Computed values

amorphous SiO2 with 4.1 OH per nm², reaction O-H* + Ru(tmm)(CO)3 → O-Ru(CO)3(tmm·H)* (Ru(tmm)(CO)3 = tricarbonyl(trimethylenemethane)ruthenium) at a full inhibitor layer of (3-aminopropyl)triethoxysilane (bound by APTES + H* → SiC7H18NO2* + C2H6O; 1.4 per nm²), less one molecule per cell,, 1.45 nm² cell, gas at 10 Pa by transition-state theory on rev-vdW-DF2//r2SCAN+rVV10 (remark: not checked against measurements; from a constrained structure, not a true saddle; one patch of a glass that a learned potential made; the product can fall back, so it assumes a further step that takes 1 s; the slab has a lower form; with estimated vibrations) → log10 of the net rate per site in s⁻¹, ignoring competing reactions (150 °C) -9.6, log10 of the net rate per site in s⁻¹, ignoring competing reactions (250 °C) -8.9, log10 of the net rate per site in s⁻¹, ignoring competing reactions (350 °C) -9.7
a-Si$_3$N$_4$ with 4.3 NH$_2$/nm² and 4.3 NH/nm², reaction N-H* + Ru(EtCp)(dmpd) → N-Ru(EtCp)* + Hdmpd (Ru(EtCp)(dmpd) = (2,4-dimethylpentadienyl)(ethylcyclopentadienyl)ruthenium) at a full inhibitor layer of butanal (bound by butanal → C4H8O*; 0.9 per nm²), 1.16 nm² cell, gas at 10 Pa by transition-state theory on rev-vdW-DF2//r2SCAN+rVV10 (remark: not checked against measurements; crowded by its periodic images; from a constrained structure, not a true saddle; its edge-sharing tetrahedra may be unusually reactive; one patch of a glass that a learned potential made; the slab has a lower form; with estimated vibrations) → log10 of the net rate per site in s⁻¹, ignoring competing reactions (150 °C) -8.4, log10 of the net rate per site in s⁻¹, ignoring competing reactions (250 °C) -6.9, log10 of the net rate per site in s⁻¹, ignoring competing reactions (350 °C) -5.9